* A15 V₃Au (Pm-3n), uniaxial [110] strain of +2%: HSE06 hybrid DFT calculated energy gap 0.00 eV; vs experiment: unstrained V3Au (A15, Pm-3n): band gap 0 eV (a metal, no gap)
* Ti₄NbGa₃ (I4/mmm): HSE06 hybrid DFT calculated energy gap 0.00 eV